DFT results

Q: What does DD-RSH-CAM give for the Bᵢ defect in ordered Mg₀.₁₂₅Zn₀.₈₇₅Se in F4̄3m, No. 216 (an ordered alloy) (remark: the guest may have taken a host atom's site)?
A: The distance from the B atom to its nearest neighbour, Se (charge +3) is 2.08 Å.